DFT results

Q: What does HSE06 give for a Cu_{Zn}-Na_{Zn} pair in zinc oxide (charge 0, spin 1, about Cs symmetry, nucleus: Zn with 4 O at 1.96 to 1.97 Å, 3.25 Å from the atom with the most spin, mean of 2 alike) (remark: the isotropic part lacks core polarization)?
A: The principal ⁶⁷Zn hyperfine value (smallest in size) is -2.90 MHz, the principal ⁶⁷Zn hyperfine value (middle in size) is -3.86 MHz and the principal ⁶⁷Zn hyperfine value (largest in size) is -4.76 MHz.